Simulation summary

the gas-phase dissociation BCl2(hmds)⁺ → BCl2⁺ + hmds, hmds: bis(trimethylsilyl)amido
functional: ωB97M-V//ωB97X-D3(BJ)
remark: not checked against measurements
reaction energy for dissociation at 0 K: 4.39 eV